Calculations on the etch step (*N)2SiF2 + H(g) → (*N)SiHF2 + *N• (H• breaking the Si-N back bond, from the Si side; once the site has reacted with 1 HF) on amorphous Si3N4 terminated with 4.3 F atoms and 4.3 NH groups per nm² (site with one Si having initial d(Si–F) = 1.58, 1.58 Å and d(Si–N) = 1.72, 1.74 Å, breaking the 1.74 Å bond, cell area 1.16 nm²) with HSE06-D3(BJ)//r2SCAN+rVV10 (remark: not checked against measurements; its edge-sharing tetrahedra may be unusually reactive; one patch of a glass that a learned potential made; one site of one small amorphous model; the surface is metastable, as it has a lower form) yield a reaction energy (from the separated reactants to the product) of 0.16 eV.
Calculations on In on Sn's site in rutile SnO2 (P42/mnm) with DD-RSH-CAM (remark: the carriers may be the host's own; a charge may not be stable; the host's gap may be too wide; this method missed its lab check) yield a transition level above valence band (+1/0) of 1.48 eV and a transition level below conduction band (+1/0) of 2.66 eV.
With DFT-r2SCAN, we obtain for an O atom (bonded to 2 Ga and 1 Zn; 2.54 Å from the defect) at an O vacancy holding one H (charge -1; as H on metal; the missing O was bonded to 2 Ga and 1 Zn; nearest metals Ga at 1.3 Å, Ga at 1.7 Å, Zn at 2.1 Å, Ga at 3.0 Å and Ga at 3.5 Å) in non-crystalline In–Ga–Zn oxide with [In]:[Ga]:[Zn] = 1:4:1 (remark: such values missed their lab check; a learned potential made the glass; metals trap two of the electrons, and in HSE06 such forms are almost never as stable as charge +1; the sign means little, as η is near 1) a quadrupole coupling C_Q of ¹⁷O of 5.32 MHz and a field-gradient asymmetry η of 0.95.
Calculations on an In atom (with a share of the trapped electrons; neighbours O at 2.15, 2.25, 2.27 and 2.55 Å; nearest metal Zn at 2.73 Å; 1.64 Å from the defect) at an O vacancy with one H 3.6 Å away (charge -1; as H on metal; the missing O was bonded to 4 Zn; the metals nearest to the vacant site are Zn at 1.6 Å, In at 1.6 Å, Zn at 1.9 Å, Zn at 3.3 Å and Zn at 3.5 Å) in non-crystalline In–Ga–Zn oxide with [In]:[Ga]:[Zn] = 1:3:6 with r2SCAN ΔSCF (remark: not checked against measurements; a learned potential made the glass; metals trap two of the electrons, and in HSE06 such forms are almost never as stable as charge +1; without the cell's charged background, about 0.2 eV higher per unit of positive charge) yield a core-level In 3d binding-energy shift (relative to its element's mean in the defect-free film) of -0.16 eV.
Calculations on CHCCCHC_ads on iridium (100) with rev-vdW-DF2 yield a shortest bond from adsorbate C to surface Ir of 1.95 Å, a longest C-C bond length within the adsorbate of 1.46 Å and a C-H bond length within the adsorbate of 1.09 Å.
With transition-state theory with Eckart tunneling on r2SCAN-D4//ωB97X-D3(BJ), we obtain for the gas-phase reaction MoCl2F4 + HCl → MoCl3F3 + HF (remark: the same calculation in ωB97M-V missed its lab check on rates) a log10 of the rate constant in cm³ molecule⁻¹ s⁻¹ (100 °C, high-pressure limit) of -24.6, a log10 of the rate constant in cm³ molecule⁻¹ s⁻¹ (200 °C, high-pressure limit) of -22.3, a log10 of the rate constant in cm³ molecule⁻¹ s⁻¹ (300 °C, high-pressure limit) of -20.7 and a log10 of the rate constant in cm³ molecule⁻¹ s⁻¹ (400 °C, high-pressure limit) of -19.6.
With RPBE//rev-vdW-DF2, we obtain for the reaction Ti(CH3)Cl3* → Ti(CH3)Cl2* + Cl* on N/Ti-terminated TiN(100) an activation barrier from the adsorbed reactant of 0.98 eV and an energy of the transition state relative to the gas-phase reactant of -0.64 eV.
Calculations on a C atom (in C4H10O2Sb; bonded to 2 H, O and C; C-O 1.43 Å, C-C 1.51 Å) of the adsorbed product of the step O-H* + Sb(OEt)3 → O-Sb(OEt)2* + EtOH on α-cristobalite SiO2(101) with 4.9 Q³ silanols/nm² (surface coverage 0.61 nm⁻²) with r2SCAN on r2SCAN+rVV10 geometries (remark: the product may have lower forms; less sure, as electrons probably drifted into a level that the hole pulls down) yield a Bader charge of C (with the core hole, counting its charge) of -0.55 e and an adsorbate's gain of Bader electrons with the core hole (which overstates the charge transfer) of 0.08.
Calculations on B3-type AlN with cation-site occupancies of 16.7% Sr and 16.7% Si (unstressed, disorder represented by a single Al32Sr8Si8N48 quasirandom cell) with DFT-PBEsol (remark: not checked against measurements) yield a lattice constant a of 4.522 Å.
With r2SCAN molecular dynamics, we obtain for the recoil ejection of Mo from the surface of initially clean Mo(110) with 4.8 Cl atoms added per nm² (Mo launched straight out along the surface normal, E_recoil = 9.989 eV, 10×Mo-Mo + 2×Mo-Cl bonds, 1.82 Å under the highest atom, A = 0.84 nm², T = 0 K, one run) a force pulling the Mo back (at 143.76 fs) of 0.89 eV/Å, a force pulling the Mo back (at 192.88 fs) of 0.51 eV/Å and a force pulling the Mo back (at 255.4 fs) of 0.27 eV/Å.
Calculations on the Ti(Hf)–Al(Hf) complex in monoclinic HfO2 (P2_1/c) (charge state -1) with DFT-r2SCAN yield a Bader charge of Hf (one atom 4.5 Å from the defect's centre) of 2.64 e and a Bader charge of Hf (one atom 5.2 Å from the defect's centre) of 2.64 e.
Calculations on the Te(Si)–B(Si) complex in diamond cubic Si (charge 0, spin 1/2, about Cs symmetry, nucleus: Si with 4 Si at 2.36 Å, 4.5 Å from the atom with the most spin) with r2SCAN on HSE06 geometries (remark: the cell is far too small for this state; sensitive to the k-mesh) yield a net spin on the atom (in its Voronoi cell) of 0.002 electrons.